We ran r2SCAN+U on Co1 Cu1 O8 P2 in P21/m, monoclinic and found that its magnetic moment is 0.0 Bohr magnetons per atom. We ran HSE06 on Br1 Cl1 Fr2 in R-3m, rhombohedral and found that its calculated band gap Eg is 5.2 eV.